KLaIn$_{2}$Cl$_{6}$ in R3
functional: GGA-PBEsol
lowest optical phonon at the zone centre (negative if imaginary): 43.29 cm⁻¹

BaZnHgGa2 in Imm2
functional: HSE
lowest optical phonon at the zone centre (negative if imaginary): 55.03 cm⁻¹

HfPd$_{2}$In in P4/mmm, (001) in-plane biaxial strain of +0.8%
functional: r²SCAN
lowest optical phonon at the zone centre (negative if imaginary): 83.21 cm⁻¹

nickel trialuminide in Pmmm, (001) in-plane biaxial strain of -1.6%
functional: GGA-PBEsol
lowest optical phonon at the zone centre (negative if imaginary): 133.1 cm⁻¹

HgTlN3O6 in R3
functional: SevenNet-l3i5 (machine-learned potential)
lowest optical phonon at the zone centre (negative if imaginary): 20.59 cm⁻¹

C10H10AuN2Se8 in P-1, No. 2
functional: PET-OMAD-S+D3(BJ) (machine-learned potential)
lowest optical phonon at the zone centre (negative if imaginary): 20.58 cm⁻¹

Au4CuIn in F-43m
functional: GGA-PBEsol
lowest optical phonon at the zone centre (negative if imaginary): -56.49 cm⁻¹

Y$_{3}$RhZn$_{2}$ in P4/mmm
functional: MACE-MPA-0 (machine-learned potential)
lowest optical phonon at the zone centre (negative if imaginary): 59.20 cm⁻¹

Mo$_{2}$RuCo$_{5}$ in Amm2
functional: MACE-MPA-0 (machine-learned potential)
lowest optical phonon at the zone centre (negative if imaginary): 116.8 cm⁻¹

neptunium(III) iodide in P6$_{3}$/m
functional: r²SCAN
remark: not the ground state; doubtful
lowest optical phonon at the zone centre (negative if imaginary): 44.54 cm⁻¹

Mg3Hg2S5 in I-4m2
functional: PET-MAD-S 1.6 (machine-learned potential)
lowest optical phonon at the zone centre (negative if imaginary): 24.84 cm⁻¹

MoPdS$_{4}$ in P2$_{1}$/c
functional: HSE
lowest optical phonon at the zone centre (negative if imaginary): 89.21 cm⁻¹

In3AsS3 in P21/m
functional: PET-MAD-S 1.6 (machine-learned potential)
lowest optical phonon at the zone centre (negative if imaginary): 38.35 cm⁻¹

In$_{3}$Ga$_{4}$SbAs$_{6}$ in R3m
functional: PET-OMat-S (machine-learned potential)
lowest optical phonon at the zone centre (negative if imaginary): 25.71 cm⁻¹

TiTaNiGe$_{5}$ in P4/mmm
functional: HSE12
lowest optical phonon at the zone centre (negative if imaginary): -117.4 cm⁻¹

CuSeF in C2/m
functional: rVV10
lowest optical phonon at the zone centre (negative if imaginary): -72.57 cm⁻¹